Cs3Rb3Cl3IBr2 (Cmm2)
functional: DFT-PBEsol
mean I–neighbor distance (14 nearest neighbors): 3.867 angstrom